DFT results

At the r²SCAN+rVV10 level, PdSeO3 in P21/m, monoclinic (at 300 K) shows a third- to second-order force ratio F3/F2 in percent at classical thermal displacements of 15, a four-phonon percentage of the total scattering rate of heat-carrying phonons of 7 and a 100 × κC/(κP + κC) of 1.